DFT results

Calculations on an O atom (bonded to 2 In and 1 Ga; 3.38 Å from the defect) at an O vacancy (charge 0; the missing O was bonded to 1 In, 1 Ga and 1 Zn; nearest metals In at 1.6 Å, Ga at 1.7 Å, Zn at 2.2 Å, Zn at 3.0 Å and Ga at 3.6 Å) in InGaZnO4 with an amorphous structure with DFT (r2SCAN) (remark: such values missed their lab check; a learned potential made the glass) yield a ¹⁷O quadrupolar coupling constant C_Q of 5.97 MHz and a quadrupole asymmetry parameter η of 0.53.